First-principles data

F_O in amorphous In-Ga-Zn-O (In:Ga:Zn = 2:1:2), at an O site originally bonded to Ga at 1.94 Å, Zn at 1.98 Å, Zn at 1.99 Å, In at 2.22 Å, Fermi level at the conduction band minimum, against ½F2 and ½O2 by DD-PBE0 (remark: a learned potential made the glass; not checked against measurements; one site in one model) → formation energy (charge +1) -0.33 eV, formation energy (charge -1) 1.24 eV
CCHCHCCCH₂CH₂CO adsorbed on the Ir (211) facet by r2SCAN+rVV10//rev-vdW-DF2 (remark: the same calculation in rev-vdW-DF2 missed its lab check) → formation energy (against CH4(g), H2O(g) and H2(g)) 7.39 eV
oxygen vacancy near the a-SiO₂/a-InGaZnO₄ interface (model 2), 3.0 Å into the amorphous SiO2 from interface 2, at a site bonded to 2 Si, Fermi level at the VBM of amorphous InGaZnO4, against O2 molecules by HSE06 (remark: one site in one model; a nearby site is lower; a lower state of another sort isn't counted; not checked against measurements) → formation energy (charge 0) 5.24 eV
N_O in amorphous In-Ga-Zn-O (In:Ga:Zn = 1:1:4), at an O site originally bonded to Zn at 1.87 Å, Zn at 1.92 Å, Zn at 1.93 Å, In at 2.24 Å, Fermi level at the conduction band minimum, against ½N2 and ½O2 by HISS (remark: a learned potential made the glass; not checked against measurements, and a related check on crystals missed; a single hole may be bound too weakly; one site in one model) → formation energy (charge 0) 5.03 eV
CH₂C(O)CHC(O)CO adsorbed on the Cu (111) facet by optB88-vdW//rev-vdW-DF2 (remark: the same calculation in rev-vdW-DF2 missed its lab check) → formation energy (against CH4(g), H2O(g) and H2(g)) 7.97 eV
oxygen vacancy in amorphous InGaZnO₄ (cooling rate 270 K/ps), mean over sites, Fermi level at the conduction band minimum, against ½O2 by HISS (remark: a learned potential made the glass; not checked against measurements) → formation energy (charge +2) 4.34 eV
Mo(cyclo[CCHCHCHCH]) adspecies on the (321) surface of molybdenum by r2SCAN+rVV10//rev-vdW-DF2 (remark: the same calculation in rev-vdW-DF2 missed its lab check) → formation energy (against Mo(s), CH4(g) and H2(g)) 4.59 eV
one N atom replacing one O atom in amorphous In-Zn oxide (In:Zn atomic ratio 1:5), at an O site originally bonded to Zn at 1.94 Å, Zn at 1.94 Å, Zn at 2.03 Å, Zn at 2.14 Å, Fermi level at the conduction band minimum, against ½N2 and ½O2 by HSE06 (remark: a learned potential made the glass; not checked against measurements, and a related check on crystals missed; a single hole may be bound too weakly; one site in one model) → formation energy (charge 0) 5.05 eV
one F atom replacing one O atom in amorphous In-Zn oxide (In:Zn atomic ratio 1:1), at an O site originally bonded to Zn at 1.97 Å, In at 2.17 Å, In at 2.17 Å, In at 2.22 Å, Fermi level at the conduction band minimum, against ½F2 and ½O2 by HSE06 (remark: a learned potential made the glass; not checked against measurements; one site in one model) → formation energy (charge +1) -1.49 eV
O atom adsorbed on the Co/Si-terminated (110) surface of CoSi₂ by r2SCAN+rVV10//rev-vdW-DF2 (remark: the same calculation in rev-vdW-DF2 missed its lab check) → formation energy (against H2O(g) and H2(g)) -1.37 eV
CCHCHC(O)CHC adsorbed on the Rh (111) facet by rev-vdW-DF2 (remark: this method missed its lab check) → formation energy (against CH4(g), H2O(g) and H2(g)) 6.71 eV
CCHCHCHCC adsorbed on Al-terminated RuAl(100) by rev-vdW-DF2 (remark: this method missed its lab check) → formation energy (against CH4(g) and H2(g)) 8.76 eV
CH₃CC adsorbed on the Co (0001) facet by r2SCAN+rVV10//rev-vdW-DF2 (remark: the same calculation in rev-vdW-DF2 missed its lab check) → formation energy (against CH4(g) and H2(g)) 3.25 eV
Cl_O in amorphous In-Ga-Zn-O (In:Ga:Zn = 1:3:2), at an O site originally bonded to Ga at 1.84 Å, Zn at 1.98 Å, Ga at 2.01 Å, Zn at 2.16 Å, Fermi level at the conduction band minimum, against ½Cl2 and ½O2 by r2SCAN (remark: a learned potential made the glass; not checked against measurements; one site in one model; a lower form of another sort isn't counted) → formation energy (charge +1) 2.72 eV
HCOO adsorbed on Ru(0001) precovered with 0.6 cymene per nm², 1.59 nm² cell, cymene: p-cymene by optB88-vdW//rev-vdW-DF2 (remark: the same calculation in rev-vdW-DF2 missed its lab check on clean surfaces) → formation energy (against H2O(g), CH4(g) and H2(g)) 0.48 eV
F_O in amorphous In-Ga-Zn-O (In:Ga:Zn = 5:1:6), at an O site originally bonded to In at 2.03 Å, Zn at 2.05 Å, In at 2.09 Å, Zn at 2.44 Å, Fermi level at the conduction band minimum, against ½F2 and ½O2 by HSE06 (relaxed in HSE06) (remark: a learned potential made the glass; not checked against measurements; one site in one model) → formation energy (charge +1) -1.46 eV
interstitial fluorine in amorphous indium gallium zinc oxide (In:Ga:Zn = 2:2:1), at a site where it rests at charge -1 as a fluoride ion, with F bonded to Zn at 1.99 Å, In at 2.20 Å, In at 2.41 Å, Fermi level at the conduction band minimum, against ½F2 by r2SCAN (remark: a learned potential made the glass; not checked against measurements; one site in one model) → formation energy (charge -1) -2.78 eV
Mo(NH3)(CO)2 adsorbed on Mo/N-terminated β-Mo2N(001) by rev-vdW-DF2 (remark: this method missed its lab check; the surface itself rearranges) → formation energy (against Mo(s), CH4(g), H2O(g), NH3(g) and H2(g)) 1.13 eV
F on O's site in amorphous In-Ga-Zn oxide (In:Ga:Zn = 1:1:2), at an O site originally bonded to Ga at 1.92 Å, Zn at 1.94 Å, Zn at 2.03 Å, In at 2.20 Å, Fermi level at the conduction band minimum, against ½F2 and ½O2 by HISS (remark: a learned potential made the glass; not checked against measurements; one site in one model; the ion has left its site, so it's more like an interstitial near a neutral vacancy; includes a lasting rearrangement of the glass) → formation energy (charge -1) 0.91 eV
SiIN(CH3)2 adsorbed on Si-terminated NbSi2(10-12) by r2SCAN+rVV10//rev-vdW-DF2 (remark: the same calculation in rev-vdW-DF2 missed its lab check) → formation energy (against CH4(g), NH3(g), SiH4(g), HI(g) and H2(g)) -0.65 eV
N_O in amorphous In-Ga-Zn-O (In:Ga:Zn = 4:2:3), mean over sites, Fermi level at the conduction band minimum, against ½N2 and ½O2 by HSE06 (remark: a learned potential made the glass; not checked against measurements, and a related check on crystals missed; a single hole may be bound too weakly) → formation energy (charge 0) 4.70 eV
F_O in amorphous In-Ga-Zn-O (In:Ga:Zn = 3:1:2), at an O site originally bonded to Zn at 1.94 Å, Ga at 1.95 Å, Zn at 2.06 Å, In at 2.24 Å, Fermi level at the conduction band minimum, against ½F2 and ½O2 by HSE06 (relaxed in HSE06) (remark: a learned potential made the glass; not checked against measurements; one site in one model; may include the glass's own relaxation) → formation energy (charge +1) -0.59 eV
CH₂CH(ads) on CoAl(110) with Al/Co termination by r2SCAN+rVV10//rev-vdW-DF2 (remark: the same calculation in rev-vdW-DF2 missed its lab check; the slab's lower magnetic state isn't used) → formation energy (against CH4(g) and H2(g)) 1.56 eV
missing nitrogen atom near the interface of Al₀.₂₅Ga₀.₇₅N coherently grown on GaN(0001), 4.1 Å into the Al0.25Ga0.75N from interface 2, the N face, (000-1), of GaN against Al0.25Ga0.75N, at a site bonded to 1 Al + 3 Ga, Fermi level at the VBM of GaN, against N2 molecules by HISS (remark: one site in one model; not checked against measurements) → formation energy (charge +3) -0.13 eV, formation energy (charge +2) 0.73 eV, formation energy (charge +1) 1.54 eV, formation energy (charge 0) 5.12 eV, formation energy (charge -1) 8.89 eV